Formula & Space group & Method & Result \\
\hline
Cd₃TeSe₂ & No. 36 & DD-r2SCANH with spin-orbit coupling & computed band gap 1.74 eV \\
Sr₃Er₂O₅Cl₂ & No. 139 & r²SCAN & formation energy -3.31 eV/atom \\